Calculated properties

| crystal | space group | functional | result |
|---|---|---|---|
| LiTi2IO6 | R3 | HSE06 | theoretical band gap 1.46 eV |
| cubic GeIrPt | F-43m, No. 216 | RPA@r²SCAN | formation energy -0.25 eV/atom |